Computed values

We ran DFT (r2SCAN) on an O atom (of a hydroxyl; neighbours Zn at 1.94 Å (which has 4 O), Zn at 2.03 Å (3 O), Zn at 2.10 Å (4 O); H at 0.984 Å; 0.98 Å from the defect) at interstitial H (charge -1; as a hydroxyl; nearest metals Zn at 2.6 Å, Zn at 2.6 Å, Zn at 2.6 Å, Zn at 2.7 Å and Zn at 2.7 Å) in a-Ga-Zn-O (cation ratio Ga:Zn = 2:1) (remark: such values missed their lab check; a learned potential made the glass; metals trap two of the electrons, and in HSE06 such forms are almost never as stable as charge +1; includes a lasting rearrangement of the glass) and found that its C_Q (e²qQ/h) of ¹⁷O is -5.91 MHz and its η_Q is 0.28. When an O atom (bonded to 2 Si at 1.59 to 1.65 Å with an angle of 163°; 1.6 Å from the defect's centre; 0.4 Å into the amorphous SiO2 from the interface) at a Si dangling bond (backed by one Ge, one O and one Si) (charge +1; 1.0 Å into the Si0.5Ge0.5 from the interface) in a stack of SiO2 on Si0.5Ge0.5(001) biaxially strained to the Si lattice constant is calculated with HSE06 ΔSCF (remark: atoms' shifts narrowly missed their lab check; one small model of the interface; the alloy is an ordered stand-in), the O 1s CLS vs. the same atom with the defect absent is 0.85 eV. When a free-standing (110) slab, 1.88 nm thick, of cubic cobalt disilicide in Fm-3m (at 300 K, for charge transport in the [001] direction in a slab of 10 atomic planes) is calculated with DFT (r2SCAN) (remark: not checked against measurements), the Sharvin conductance per width G_Sh/W at a Fermi-level offset of -0.2 eV is 12.8 G₀/nm, the Sharvin conductance per width G_Sh/W at a Fermi-level offset of -0.1 eV is 11.9 G₀/nm, the Sharvin conductance per width G_Sh/W at a Fermi-level offset of +0.1 eV is 11.8 G₀/nm and the Sharvin conductance per width G_Sh/W at a Fermi-level offset of +0.2 eV is 12.5 G₀/nm. We ran r2SCAN+rVV10 on one Ru atom coadsorbed with 0.25 monolayer of O on Cu(111) (remark: this method missed its lab check on metal adatoms; the added element's arrangement is assumed; one such structure, met by chance) and found that its adsorption energy of the atom from vacuum, after it has incorporated into or reconstructed the surface is -5.083 eV.